First-principles data

At the r²SCAN level, rhombohedral Na6Nb8O15(PO4)5 (space group R32) shows a formation energy of -2.70 eV per atom.
According to r²SCAN, hexagonal Sc3RhIn3Ge2 (space group P-62m) has a formation energy of -0.69 eV per atom.
At the r²SCAN level, monoclinic MnAl2 (space group C2/c) shows a formation energy of -0.23 eV per atom.
At the r²SCAN level, tetragonal Ta2Pt9Cu (space group P4/mmm) shows a formation energy of -0.59 eV per atom.
According to r²SCAN, Sc4CSb2N (space group P-3m1) has a formation energy of -1.14 eV per atom.
According to r²SCAN, orthorhombic La3Ag2Ga9 (space group Immm) has a formation energy of -0.55 eV per atom.
According to r²SCAN, cubic TiIrAl3 (space group Pm-3m) has a formation energy of -0.70 eV per atom.
According to r²SCAN, orthorhombic MgCdPdO4 (space group Imma) has a formation energy of -1.46 eV per atom.
According to r²SCAN, rhombohedral CsK2SbF6 (space group R3) has a formation energy of -2.80 eV per atom.
At the r²SCAN+U level, monoclinic Ag2CuRhO4 (space group P2/m) shows a formation energy of -0.67 eV per atom.
According to r²SCAN, cubic SrB6 (space group Pm-3m) has a formation energy of -0.53 eV per atom. Measurements on it find a formation enthalpy of -50.4 kcal/mol, or -0.312 eV/atom (298 K).
According to r²SCAN, orthorhombic YAg6Al6 (space group Immm) has a formation energy of -0.18 eV per atom.
At the r²SCAN level, tetragonal AgTeSe2 (space group I4/mmm) shows a formation energy of 0.00 eV per atom.
At the r²SCAN level, hexagonal Ti2CBi (space group P6_3/mmc) shows a formation energy of -0.61 eV per atom.
At the r²SCAN level, tetragonal Hf5NbZn4 (space group P4/mmm) shows a formation energy of -0.17 eV per atom.
According to r²SCAN+rVV10, Na5BaBr7 (space group Cmcm) has a formation energy of -1.96 eV per atom.
According to r²SCAN, tetragonal Ti3RuCu2 (space group P4/mmm) has a formation energy of -0.32 eV per atom.
According to r²SCAN, tetragonal ScNi2IrB (space group P4/mmm) has a formation energy of -0.56 eV per atom.
According to r²SCAN, ErPtGa (space group Pnma) has a formation energy of -1.23 eV per atom.
At the r²SCAN level, Th6BS5 (space group C2/m) shows a formation energy of -1.80 eV per atom.
According to r²SCAN, tetragonal TbNi2Si2 (space group I4/mmm) has a formation energy of -0.88 eV per atom.
At the r²SCAN level, tetragonal Ti5Ir4Ga (space group P4/mmm) shows a formation energy of -0.78 eV per atom.
According to r²SCAN, cubic Ti6SnBi (space group Pm-3) has a formation energy of -0.26 eV per atom.
According to r²SCAN+rVV10, frolovite (Ca[B(OH)4]2) has a formation energy of -1.77 eV per atom.